[DFT-LDA] monoclinic Hg6S2SeTe3 (space group C2/m): DOS within ~0.4 eV of EF = 0.496 states/eV per atom
[r2SCAN meta-GGA] monoclinic Cu3AsS3Se (space group Cm): formation energy from the elements = -0.27 eV per atom
[rev-vdW-DF2] monoclinic Ge2ZrF8 (space group C2/m), [010] axis strained uniaxially by +0.5%: volume per atom = 15.8 Å3/atom
[DFT (PBEsol)] monoclinic Ca2CoNi3 (space group C2/m): formation energy from the elements = -0.08 eV per atom
[PBEsol+DMFT] Ti6CrSb2 (space group Amm2), at 12 GPa: maximum dynamically screened moment of a d shell in the paramagnetic state = 0.195 μ_B, instantaneous d-shell moment (maximum over sites) = 1.926 μ_B, ratio of the quasiparticle effective mass to the band mass = 1.206
[DFT-LDA] monoclinic SnPt2Se6 (space group C2/m): calculated energy band gap = 0.46 eV
[HSE06 hybrid DFT] triclinic Ta2Nb2GeP7 (space group P1): calculated energy band gap = 0.00 eV
[r2SCAN+D3(BJ)] triclinic C23H25NO4 (space group P-1), under 2 GPa: unit cell dimension c = 10.70 Å, ρ_calc = 1.457 g/cc, ⟨dNN⟩ = 1.145 Å, distance from hydrogen to the closest atom in its first coordination shell = 1.028 Å, maximum first-shell H–neighbour separation r_max = 1.091 Å, volume strain εV = -11.65 %